DFT results

Zr₂CoNiGe₂ in Pmc2₁, 1 + 1 superlattice | SevenNet-0 (machine-learned potential) | Debye temperature from elastic constants: 313.2 K
InCrFBrCl in Pmmm, 1 + 1 superlattice | vdW-DF2 | DOS near E_F (about ±0.4 eV): 0.172 states/eV per atom | spin polarisation of the electronic states near the Fermi level: 99.96 % | highest spin moment of any atom: 3.793 μ_B